Calculated properties

gold americium bromide AuAmBr6 (C2/m); r2SCAN+rVV10 shifted to the HSE06 gap; n (λ = 589 nm, E at 38° to c) 2.06; index of refraction at 589 nm along a principal axis tilted 15° from a 2.35; index of refraction for b-polarized light (589 nm) 3.20